DFT results

CH2CC(ads) → CHCC(ads) + H(ads) on HfN(100) with mixed Hf/N termination
functional: rev-vdW-DF2
remark: not checked against measurements
reaction energy with each species adsorbed separately: 0.40 eV

reaction RhCp(CO)2* + O* → Rh(cyclo[CCHCHCHCH])(CO)2* + OH* on Rh(100)
functional: RPBE//rev-vdW-DF2
remark: an adsorbate's ring lies on the surface, and has nearly left its metal
activation barrier with respect to the separately adsorbed reactants: 0.83 eV

one Ga atom on unsupported 1H-MoS2 monolayer with three S columns removed around a single ring
functional: r2SCAN+rVV10
remark: this method missed its lab check
E_bind at the most favourable binding site, free-atom reference, positive when bound: 3.62 eV
transition-state energy for penetration relative to the free atom: -2.70 eV
lowest-energy-site energy with respect to bulk gallium: -0.58 eV
saddle-point energy for Ga permeation through the sheet, relative to bulk Ga: 0.33 eV
ΔE at the most stable site, relative to an adatom on the defect-free sheet: -2.20 eV
energy at the through-sheet saddle point with respect to an adatom on the defect-free sheet: -1.28 eV

amorphous In-Ga-Zn-O (In:Ga:Zn = 3:1:1), In atom (bonded to 6 O; to 5 O without the defect; 2.80 Å from the defect) at interstitial H (charge -1; as a hydroxyl; nearest metals Ga at 2.5 Å, In at 2.6 Å, In at 2.7 Å, Zn at 2.8 Å and In at 2.8 Å)
functional: LAK on r2SCAN geometries
remark: such values missed their lab check, which had only other elements; a learned potential made the glass; it may ionize in a larger cell; metals trap two of the electrons, and in HSE06 such forms are almost never as stable as charge +1; the sign means little, as η is near 1
¹¹⁵In NQCC (C_Q): -206 MHz